Formula  Symmetry  Theory  Heat of formation [eV/atom]
HfVSi2  #47  PBE  -0.3